DFT results

| Compound | Symmetry | System | Theory | Shear modulus μ [GPa] | Young's modulus [GPa] | experiment |
|---|---|---|---|---|---|---|
| N2 Ti1 V1 | R$\bar{3}$m, no. 166 | - | r2SCAN meta-GGA | 194 | 469 | - |
| N2 U1 W1 | Pnma, no. 62 | - | r2SCAN meta-GGA | 130 | 334 | - |
| C1 Os1 Tc2 | P$\bar{3}$m1, no. 164 | - | r2SCAN meta-GGA | 235 | 585 | - |
| Ba1 Co2 Ga2 | I4/mmm, no. 139 | - | r2SCAN meta-GGA | 26 | 66 | - |
| N2 Ta1 V2 | P6$_{3}$/mmc, no. 194 | - | r2SCAN meta-GGA | 151 | 370 | - |
| Ac1 Nb1 O4 | I4$_{1}$/a, no. 88 | - | r2SCAN meta-GGA | 36 | 98 | - |
| As1 B1 V2 | R$\bar{3}$m, no. 166 | - | DFT (PBE) | 63 | 169 | - |
| GdScIr4 | F-43m | - | r2SCAN meta-GGA | 87 | 230 | - |
| BiC6F3 | P-1 | - | r2SCAN+rVV10 | 63 | 154 | - |
| α-Al$_{4}$SiC$_{4}$ | - | - | DFT (PBE) | 123 | 297 | - |
| Al1 Ni2 Si1 | P2$_{1}$, no. 4 | - | DFT (PBE) | 67.8 | 180 | - |
| Cu1 Pd1 Pt1 Zn1 | I4/mmm, no. 139 | - | r2SCAN+rVV10 | 61.4 | 167 | - |
| Au1 Bi1 Gd1 | F$\bar{4}$3m, no. 216 | - | r2SCAN meta-GGA | 8 | 22 | - |
| Ir1 Mg3 | P6$_{3}$/mmc, no. 194 | - | r2SCAN meta-GGA | 32 | 86 | - |
| B6 Mg1 Ni2 Sm4 | R$\bar{3}$m, no. 166 | - | r2SCAN meta-GGA | 65.5 | 159 | - |
| Cl2 O1 Re1 | C2/m, no. 12 | - | r2SCAN+rVV10 | 35 | 87 | - |
| vanadium(II) sulfide | Pnma, no. 62 | - | DFT (PBE) | 81.2 | 206 | - |
| B1 Nb1 Ni1 | Cmcm, no. 63 | - | DFT (PBE) | 141.2 | 354 | - |
| Mo1 Na1 O6 V1 | Cm, no. 8 | - | r2SCAN+rVV10 | 38.2 | 95.9 | - |
| diyttrium triselenide | Fddd, no. 70 | - | DFT (PBE) | 25 | 63 | - |
| Be3 Co1 Ta2 | P6$_{3}$/mmc, no. 194 | - | r2SCAN meta-GGA | 121 | 297 | - |
| lutetium sesquioxide | Pmma, no. 51 | - | DFT (PBE) | 51 | 136 | Lu2O3 (Ia-3): Young's modulus 200 GPa (ceramic); Lu2O3 (Mn2O3 type, Ia-3): shear modulus 69.31 GPa (polycrystal, 293 K, 96% dense, resonance) |
| La1 Mo3 N5 W1 | P4mm, no. 99 | - | r2SCAN meta-GGA | 174 | 424 | - |
| C1 N1 V2 | P4/mmm, no. 123 | - | r2SCAN meta-GGA | 190 | 469 | - |
| PdUO4 | P21/c | no spin | r2SCAN meta-GGA | 41 | 109 | - |
| gadolinium monosilicide | Pnma, no. 62 | - | DFT (PBE) | 60 | 146 | - |
| cubic ruthenium diselenide | - | - | DFT (PBE) | 94 | 230 | - |
| Au1 O2 Rb1 | Cmcm, no. 63 | - | r2SCAN meta-GGA | 14 | 37 | - |
| Fe1 N2 Ti1 | R$\bar{3}$m, no. 166 | - | r2SCAN meta-GGA | 144 | 364 | - |
| Co2 Zn1 Zr1 | Fm$\bar{3}$m, no. 225 | - | r2SCAN meta-GGA | 68 | 174 | - |
| Au8 Dy1 In1 | P4/m, no. 83 | - | DFT (PBE) | 18.4 | 52 | - |
| Ba1 Bi1 Rb1 Se1 Sn1 Te4 | Cmc2$_{1}$, no. 36 | - | r2SCAN+rVV10 | 12.1 | 31.1 | - |